{"formula": "CaMgSeS", "sg": "Amm2, no. 38", "case": "-2.4% uniaxial strain along [010]", "xc": "MACE-MPA-0 (machine-learned potential)", "strain energy [meV per atom]": 2.769, "longitudinal stress in uniaxial tension (+) or compression (−) [GPa]": -1.529}